DFT results

compound & space group & system & functional & remark & transverse orbital magnetoresistance Δρ/ρ (averaged over three axes, with field times mean free path at 100 T nm) [%] & transverse orbital magnetoresistance Δρ/ρ (averaged over three axes, with field times mean free path at 1000 T nm) [%] & longitudinal orbital magnetoresistance Δρ/ρ (averaged over three axes, with field times mean free path at 100 T nm) [%] & longitudinal orbital magnetoresistance Δρ/ρ (averaged over three axes, with field times mean free path at 1000 T nm) [%] \\
\hline
orthorhombic TiNiSi & Pnma & r2SCAN structure, axes b < a < c & r2SCAN + Boltzmann transport with a constant mean free path & not checked against measurements & 3.5 & 110 & 1.2 & 17 \\
Pd$_7$P$_3$ & R-3 & at the r2SCAN equilibrium geometry & r2SCAN + Boltzmann transport with a constant mean free path & not checked against measurements & 3.3 & 71 & 2.0 & 33 \\
Hf$_3$Cu$_4$Si$_2$ & P-62m & at the r2SCAN equilibrium geometry & LAK + Boltzmann transport with a constant mean free path & not checked against measurements & 2.3 & 56 & 0.76 & 14 \\
ZnIr2B2 & #139 & cell and coordinates from the r²SCAN meta-GGA & HSE06 + Boltzmann transport with a constant mean free path & not checked against measurements & 3.9 & 110 & 1.9 & 20 \\
Li$_2$AgSn & Fm-3m & at the r2SCAN equilibrium geometry & HSE06 + Boltzmann transport with a constant mean free path & not checked against measurements; the lattice has imaginary phonons at 295 K in one or more functionals & 0.62 & 28 & 0.31 & 13 \\
NaCl-type yttrium monophosphide & - & at the r2SCAN equilibrium geometry & HSE06 + Boltzmann transport with a constant mean free path & not checked against measurements; its Fermi surface is small, so slight doping could change this greatly & 3.8 & 180 & 0.33 & 2.1 \\
ZrSn$_2$ & Fddd & r2SCAN-relaxed structure, a < b < c & HSE06 + Boltzmann transport with a constant mean free path & not checked against measurements & 1.0 & 33 & 0.44 & 13 \\
C14 HfAl$_2$ & - & at the r2SCAN equilibrium geometry & HSE06 + Boltzmann transport with a constant mean free path & not checked against measurements & 7.1 & 160 & 3.6 & 36 \\